Al7BN8 (space group Cm), interstitial Ni, an ordered alloy
functional: r²SCAN with HSE06 band edges
remark: a lower state may be missing; such peaks were too low in GaN
PL band maximum ħω_max for radiative capture of a CBM electron in charge state +1: 1.98 eV